Simulation summary

Calculations on the Ca-Ga-Al-Sn compound Ca3GaAlSn2 (space group Imm2) with r2SCAN yield a mean Bader basin volume (Ca) of 16.1 Å³, a mean Bader basin volume (Ga) of 31.7 Å³, a mean Bader basin volume (Al) of 19.5 Å³ and a mean Bader basin volume (Sn) of 47.2 Å³.
With r2SCAN, we obtain for CaYAg3 (space group Cmcm) a mean Bader basin volume (Ca) of 16.0 Å³, a mean Bader basin volume (Y) of 17.5 Å³ and a mean Bader basin volume (Ag) of 28.7 Å³.
Calculations on barium gallium tin germanide (Ba3Ga2SnGe) (space group Imm2) with r2SCAN yield a mean Bader basin volume (Ba) of 31.6 Å³, a mean Bader basin volume (Ga) of 26.9 Å³, a mean Bader basin volume (Sn) of 44.2 Å³ and a mean Bader basin volume (Ge) of 39.4 Å³.
Calculations on C6H4O2N2 (space group P-1) with r2SCAN+rVV10 yield a mean Bader basin volume (C) of 9.9 Å³, a mean Bader basin volume (H) of 6.4 Å³, a mean Bader basin volume (O) of 15.0 Å³ and a mean Bader basin volume (N) of 12.0 Å³.
With r2SCAN, we obtain for the Ti-Pt-Ga compound TiPtGa2 (space group Cmcm) a mean Bader basin volume (Ti) of 11.4 Å³, a mean Bader basin volume (Pt) of 22.8 Å³ and a mean Bader basin volume (Ga) of 14.6 Å³.
Calculations on Pd8SbSe2 (space group C2/m) with r2SCAN yield a mean Bader basin volume (Pd) of 15.9 Å³, a mean Bader basin volume (Sb) of 16.8 Å³ and a mean Bader basin volume (Se) of 17.9 Å³.
With r2SCAN, we obtain for the Li-Ru-Ga compound LiRu2Ga3 (space group Cmmm) a mean Bader basin volume (Li) of 3.2 Å³, a mean Bader basin volume (Ru) of 18.1 Å³ and a mean Bader basin volume (Ga) of 14.2 Å³.
Calculations on Fe5Mo2SiB2 (space group P4/mbm) with r2SCAN yield a mean Bader basin volume (Mo) of 12.9 Å³, a mean Bader basin volume (Fe) of 10.2 Å³, a mean Bader basin volume (Si) of 11.2 Å³ and a mean Bader basin volume (B) of 7.7 Å³.
With r2SCAN, we obtain for scandium iron germanide (ScFe3Ge2) (space group P6_3/mmc) a mean Bader basin volume (Sc) of 11.7 Å³, a mean Bader basin volume (Fe) of 12.5 Å³ and a mean Bader basin volume (Ge) of 19.6 Å³.
With r2SCAN, we obtain for K2Ge4O7 (space group P-3m1) a mean Bader basin volume (K) of 18.9 Å³, a mean Bader basin volume (Ge) of 15.2 Å³ and a mean Bader basin volume (O) of 16.0 Å³.
With r2SCAN, we obtain for the Sr-Ga compound Sr2Ga3 (space group Fdd2) a mean Bader basin volume (Sr) of 21.1 Å³ and a mean Bader basin volume (Ga) of 29.6 Å³.
Calculations on the Zr-Ag-Al compound ZrAgAl2 (space group P4/mmm) with r2SCAN yield a mean Bader basin volume (Zr) of 15.8 Å³, a mean Bader basin volume (Ag) of 22.1 Å³ and a mean Bader basin volume (Al) of 16.4 Å³.
With r2SCAN+U, we obtain for BaCrP2O7 (space group P-1) a mean Bader basin volume (Ba) of 23.7 Å³, a mean Bader basin volume (Cr) of 11.6 Å³, a mean Bader basin volume (P) of 2.8 Å³ and a mean Bader basin volume (O) of 14.9 Å³.
With r2SCAN+rVV10, we obtain for C10H12N4O4 (space group P2_1) a mean Bader basin volume (C) of 7.1 Å³, a mean Bader basin volume (H) of 5.0 Å³, a mean Bader basin volume (O) of 16.3 Å³ and a mean Bader basin volume (N) of 13.8 Å³.
With r2SCAN+rVV10, we obtain for C4H3N3 (space group Pc) a mean Bader basin volume (C) of 9.3 Å³, a mean Bader basin volume (H) of 4.7 Å³ and a mean Bader basin volume (N) of 16.9 Å³.
With r2SCAN, we obtain for the Ca-Pd-Pt compound Ca4PdPt3 (space group P4/mmm) a mean Bader basin volume (Ca) of 12.7 Å³, a mean Bader basin volume (Pd) of 26.9 Å³ and a mean Bader basin volume (Pt) of 29.9 Å³.
Calculations on Ac2BiH3 (space group C2/m) with r2SCAN yield a mean Bader basin volume (Ac) of 26.2 Å³, a mean Bader basin volume (Bi) of 46.5 Å³ and a mean Bader basin volume (H) of 10.5 Å³.
With r2SCAN, we obtain for yttrium bismuth iridium oxide (YBi2IrO8) (space group Cmmm) a mean Bader basin volume (Y) of 12.8 Å³, a mean Bader basin volume (Bi) of 15.7 Å³, a mean Bader basin volume (Ir) of 11.4 Å³ and a mean Bader basin volume (O) of 14.2 Å³.
With r2SCAN, we obtain for lanthanum nickel aluminum silicide (La2Ni3AlSi4) (space group P-4m2) a mean Bader basin volume (La) of 19.9 Å³, a mean Bader basin volume (Ni) of 15.0 Å³, a mean Bader basin volume (Al) of 7.6 Å³ and a mean Bader basin volume (Si) of 18.5 Å³.
Calculations on barium zinc americium oxide (BaZnAm2O5) (space group I4/mcm) with r2SCAN yield a mean Bader basin volume (Ba) of 22.1 Å³, a mean Bader basin volume (Zn) of 10.4 Å³, a mean Bader basin volume (Am) of 16.8 Å³ and a mean Bader basin volume (O) of 12.9 Å³.
Calculations on Sb4O5F2 (space group P2_1) with r2SCAN+rVV10 yield a mean Bader basin volume (Sb) of 21.3 Å³, a mean Bader basin volume (O) of 13.9 Å³ and a mean Bader basin volume (F) of 15.6 Å³.
With r2SCAN, we obtain for Ba2In2Sn5 (space group P4/mmm) a mean Bader basin volume (Ba) of 28.3 Å³, a mean Bader basin volume (In) of 29.2 Å³ and a mean Bader basin volume (Sn) of 33.0 Å³.
Calculations on the Hf-Ni-Pt compound HfNi3Pt4 (space group I4/mmm) with r2SCAN yield a mean Bader basin volume (Hf) of 11.3 Å³, a mean Bader basin volume (Ni) of 10.6 Å³ and a mean Bader basin volume (Pt) of 17.5 Å³.
With r2SCAN+U, we obtain for neptunium zirconium fluoride (NpZr2F11) (space group Ibam) a mean Bader basin volume (Np) of 18.1 Å³, a mean Bader basin volume (Zr) of 9.7 Å³ and a mean Bader basin volume (F) of 15.0 Å³.
With r2SCAN+rVV10, we obtain for C5H4AgF3N2O3S (space group C2/c) a mean Bader basin volume (F) of 15.1 Å³.
With r2SCAN+rVV10, we obtain for HgNa2SI2 (space group Cmcm) a mean Bader basin volume (Na) of 10.2 Å³, a mean Bader basin volume (Hg) of 25.9 Å³, a mean Bader basin volume (S) of 33.3 Å³ and a mean Bader basin volume (I) of 54.3 Å³.
With r2SCAN+rVV10, we obtain for rubidium silver lead bromide (Rb2AgPbBr5) (space group Cmc2_1) a mean Bader basin volume (Rb) of 27.7 Å³, a mean Bader basin volume (Ag) of 24.0 Å³, a mean Bader basin volume (Pb) of 25.6 Å³ and a mean Bader basin volume (Br) of 38.9 Å³.
With r2SCAN, we obtain for potassium lead cadmium fluoride (K2PbCdF6) (space group P2_1/c) a mean Bader basin volume (K) of 19.8 Å³, a mean Bader basin volume (Pb) of 21.7 Å³, a mean Bader basin volume (Cd) of 14.5 Å³ and a mean Bader basin volume (F) of 17.0 Å³.
Calculations on Sn5Sb4Te (space group Immm) with r2SCAN+rVV10 yield a mean Bader basin volume (Sn) of 25.4 Å³, a mean Bader basin volume (Sb) of 31.8 Å³ and a mean Bader basin volume (Te) of 34.5 Å³.
Calculations on calcium nickel silicide (Ca3Ni4Si2) (space group C2/m) with r2SCAN yield a mean Bader basin volume (Ca) of 14.2 Å³, a mean Bader basin volume (Ni) of 18.7 Å³ and a mean Bader basin volume (Si) of 20.8 Å³.
With r2SCAN, we obtain for Sc6Fe2Si (space group Immm) a mean Bader basin volume (Sc) of 14.8 Å³, a mean Bader basin volume (Fe) of 26.5 Å³ and a mean Bader basin volume (Si) of 35.8 Å³.
With r2SCAN, we obtain for Ce2O2Te (space group I4/mmm) a mean Bader basin volume (Ce) of 19.5 Å³, a mean Bader basin volume (O) of 13.4 Å³ and a mean Bader basin volume (Te) of 42.0 Å³.